Task: estimate the r2SCAN meta-GGA result for the complex formed by a missing Si atom and Ge at the Si position (v_Si–Ge_Si) in 4H-SiC (P63mc, No. 186) (at two h-type Si lattice sites, spin moment 2 μB in the 0 charge state and 3 μB in the -1 charge state, the 0 state being metastable rather than the lowest-energy form) (remark: the same atoms are lower as another defect; may be a broken-symmetry spin state; the pair isn't bound at some charges).
Answer: mass-weighted atomic displacement between the relaxed 0 and -1 charge states 0.61 amu^½ Å and largest single-atom relaxation between charge states 0 and -1 0.05 Å

Q: What does r2SCAN on r2SCAN+rVV10 geometries give for a Ta atom (bonded to 5 Cl, and to O of the surface) of intact adsorbed TaCl5 on pristine MgO (100) facet (adsorbate coverage of 0.71 per nm²) (remark: a bond of the surface opens)?
A: The Ta Bader charge (ground state) is 2.62 e.